DFT results

| Formula | Symmetry | System | Theory | Remark | Result |
|---|---|---|---|---|---|
| chalcopyrite AgAlSe2 | I-42d | at 6 GPa | DFT-PBE | without LO-TO splitting | highest-frequency Γ mode without LO–TO splitting 381 cm-1 |
| ordered Ta0.5Nb2.5CN2 | C2/m, No. 12 | -0.8% biaxial strain in the (010) plane | DFT-PBE | - | near-Fermi-level density of states (DOS, window half-width ≈ 0.4 eV) 0.368 states/eV per atom; energy difference ΔE with respect to the unstrained lattice 2.611 meV atom⁻¹; half-trace of the in-plane stress tensor (compression negative) -4.597 GPa |